DFT results

ZrTiPt in Imma, #74
functional: r2SCAN
Drude plasma energy ħΩ_p: 2.77 eV
root mean square (RMS) electron velocity on the Fermi surface: 2.79 ×10⁵ m/s
product of resistivity and mean free path: 18.8 ×10⁻¹⁶ Ω m²
lowest free-carrier plasma energy: 2.62 eV
largest intraband plasma frequency: 2.86 eV
resistivity × MFP along the best axis: 16.9 ×10⁻¹⁶ Ω m²

V5Ru4Pt in P4/mmm, #123
functional: r2SCAN
Drude plasma energy ħΩ_p: 3.16 eV
root mean square (RMS) electron velocity on the Fermi surface: 2.50 ×10⁵ m/s
product of resistivity and mean free path: 13.8 ×10⁻¹⁶ Ω m²
lowest free-carrier plasma energy: 1.83 eV
largest intraband plasma frequency: 3.65 eV
resistivity × MFP along the best axis: 10.5 ×10⁻¹⁶ Ω m²

Rh2PtAl in Cmmm, #65
functional: r2SCAN
Drude plasma energy ħΩ_p: 6.78 eV
root mean square (RMS) electron velocity on the Fermi surface: 6.04 ×10⁵ m/s
product of resistivity and mean free path: 6.70 ×10⁻¹⁶ Ω m²
lowest free-carrier plasma energy: 5.99 eV
largest intraband plasma frequency: 7.67 eV
resistivity × MFP along the best axis: 4.90 ×10⁻¹⁶ Ω m²

Nb6AuAl in Pm-3, #200
functional: r2SCAN
Drude plasma energy ħΩ_p: 3.22 eV
root mean square (RMS) electron velocity on the Fermi surface: 2.25 ×10⁵ m/s
product of resistivity and mean free path: 12.4 ×10⁻¹⁶ Ω m²
degree of spin polarization of the current: -12 %

TlSe-type InGaSe2
functional: r2SCAN+rVV10
Drude plasma energy ħΩ_p: 1.69 eV
root mean square (RMS) electron velocity on the Fermi surface: 6.23 ×10⁵ m/s
product of resistivity and mean free path: 119 ×10⁻¹⁶ Ω m²
lowest free-carrier plasma energy: 1.35 eV
largest intraband plasma frequency: 2.21 eV
resistivity × MFP along the best axis: 89.1 ×10⁻¹⁶ Ω m²

SrMg4Al in Pmma, #51
functional: r2SCAN
Drude plasma energy ħΩ_p: 3.56 eV
root mean square (RMS) electron velocity on the Fermi surface: 6.11 ×10⁵ m/s
product of resistivity and mean free path: 25.2 ×10⁻¹⁶ Ω m²
lowest free-carrier plasma energy: 2.75 eV
largest intraband plasma frequency: 4.07 eV
resistivity × MFP along the best axis: 19.6 ×10⁻¹⁶ Ω m²

Hf2CuAs3 in P-4m2, #115
functional: r2SCAN
Drude plasma energy ħΩ_p: 4.36 eV
root mean square (RMS) electron velocity on the Fermi surface: 6.35 ×10⁵ m/s
product of resistivity and mean free path: 18.8 ×10⁻¹⁶ Ω m²
lowest free-carrier plasma energy: 2.42 eV
largest intraband plasma frequency: 5.06 eV
resistivity × MFP along the best axis: 15.0 ×10⁻¹⁶ Ω m²

YCoPdSi2 in I-4m2
functional: r2SCAN
Drude plasma energy ħΩ_p: 3.62 eV
root mean square (RMS) electron velocity on the Fermi surface: 4.37 ×10⁵ m/s
product of resistivity and mean free path: 17.5 ×10⁻¹⁶ Ω m²
lowest free-carrier plasma energy: 2.98 eV
largest intraband plasma frequency: 4.63 eV
resistivity × MFP along the best axis: 11.6 ×10⁻¹⁶ Ω m²

La2Pd3PtAs4 in P-4m2, #115
functional: r2SCAN
Drude plasma energy ħΩ_p: 3.85 eV
root mean square (RMS) electron velocity on the Fermi surface: 6.05 ×10⁵ m/s
product of resistivity and mean free path: 20.8 ×10⁻¹⁶ Ω m²
lowest free-carrier plasma energy: 2.64 eV
largest intraband plasma frequency: 4.33 eV
resistivity × MFP along the best axis: 16.2 ×10⁻¹⁶ Ω m²

MnIr3Al4 in Pmmm, #47
functional: r2SCAN
Drude plasma energy ħΩ_p: 4.29 eV
root mean square (RMS) electron velocity on the Fermi surface: 5.40 ×10⁵ m/s
product of resistivity and mean free path: 16.5 ×10⁻¹⁶ Ω m²
lowest free-carrier plasma energy: 3.30 eV
largest intraband plasma frequency: 5.14 eV
resistivity × MFP along the best axis: 11.3 ×10⁻¹⁶ Ω m²

MnCuGa in P-62m, #189
functional: r2SCAN
Drude plasma energy ħΩ_p: 2.87 eV
root mean square (RMS) electron velocity on the Fermi surface: 3.43 ×10⁵ m/s
product of resistivity and mean free path: 22.2 ×10⁻¹⁶ Ω m²
lowest free-carrier plasma energy: 2.59 eV
largest intraband plasma frequency: 3.37 eV
resistivity × MFP along the best axis: 15.9 ×10⁻¹⁶ Ω m²

CaMg5Sn2 in Immm, #71
functional: r2SCAN
Drude plasma energy ħΩ_p: 2.93 eV
root mean square (RMS) electron velocity on the Fermi surface: 5.05 ×10⁵ m/s
product of resistivity and mean free path: 31.1 ×10⁻¹⁶ Ω m²
lowest free-carrier plasma energy: 2.58 eV
largest intraband plasma frequency: 3.26 eV
resistivity × MFP along the best axis: 25.5 ×10⁻¹⁶ Ω m²